At the DFT-PBE level, Ni5Si3 in Cmmm (remark: without LO-TO splitting) shows a highest zone-center phonon of 445 cm⁻¹. According to optB86b-vdW, In₆GaP₇ in R3m (-2.4% biaxial strain in the (0001) plane) has a calculated band gap of 0.55 eV. At the DFT-PBEsol level, Cr2O3 in R-3c (+1% biaxial strain in the (11-20) plane) shows a lattice constant a of 4.871 Å, a lattice constant c of 13.87 Å, a density of 5.368 g/cm³, a mean distance to the nearest neighbour of 1.943 Å, a shortest distance from O to its first shell of neighbours of 1.942 Å and a longest distance from O to its first shell of neighbours of 2.009 Å. As measured, unstrained Cr2O3 (R-3c) has a density of 5.21 g/cm³ (specific gravity). As measured, unstrained Cr2O3 (corundum, R-3c) has a = 4.961 Å (298 K). At the SevenNet-0 (machine-learned potential) level, GaBAs₂ in R3m (remark: without LO-TO splitting) shows a highest zone-center phonon of 534 cm⁻¹. According to DFT-PBEsol, Cd4ZnHgTe6 in Pm (+0.75% uniaxial strain along [010]) has an electron effective mass of 0.04 electron masses. According to PBE+D3+U, TmCd in Pm-3m (remark: doubtful: the average over energy may be far from the value at the Fermi level itself, and can even change the other way) has a density of states within about 0.2 eV of the Fermi level of 3.974 states/eV per atom, a mean Fermi velocity of 1.012 10⁵ m/s and a spin polarisation near the Fermi level of -85.34 %. At the DFT-r2SCAN level, rock-salt VN shows a density of states within about 0.2 eV of the Fermi level of 0.838 states/eV per atom and a mean Fermi velocity of 4.415 10⁵ m/s. According to DFT-PBE, InScO₃ in R32 has a static dielectric constant of 17.6. According to GFN1-xTB (tight binding), Nb₂S₃Se in P3m1 (remark: without LO-TO splitting) has a highest zone-center phonon of 342 cm⁻¹. At the DFT-PBE level, alpha-WC shows a density of 15.45 g/cm³, a mean distance to the nearest neighbour of 2.207 Å, a lattice constant a of 2.922 Å, a lattice constant c of 2.847 Å and a mean distance from the W site to its 6 nearest neighbours of 2.207 Å. Experimentally, it has a density of 15.6 g/cm³ (hexagonal) and a = 2.91, c = 2.84 Å (hexagonal). According to DFT (LDA), InAlGa₂Y₂N₆ in P1 (+0.75% uniaxial strain along [001]) has a lattice constant a of 5.223 Å, a lattice constant b of 5.914 Å, a lattice constant c of 5.979 Å, a density of 5.639 g/cm³, a mean distance to the nearest neighbour of 1.976 Å and a shortest distance from Y to its first shell of neighbours of 2.212 Å. At the PET-OMat-S (machine-learned potential) level, Mg₂Li in P6̄m2 shows a bulk modulus of 27 GPa. According to DFT-r2SCAN, Al₅P₃As₂ in I4̄m2 (-1.5% biaxial strain in the (110) plane) has a calculated band gap of 1.66 eV. According to PET-OMAD-S (machine-learned potential), Al₂LiNaSe₄ in P4/mmm has a shear modulus (Hill average) of 34.12 GPa, a Young's modulus (Hill average) of 86.30 GPa, an elastic constant C11 of 122.5 GPa, an elastic constant C12 of 29.62 GPa, an elastic constant C13 of 23.20 GPa and an elastic constant C33 of 154.4 GPa. According to PET-OMAD-S (machine-learned potential), Cd2SSe in Cm has a volume of 26.4 Å³ per atom. According to DFT-PBEsol, Ir₃CoHf₄Sb₄ in P4̄3m has a hole mass (harmonic mean over directions) of 0.352 m_e.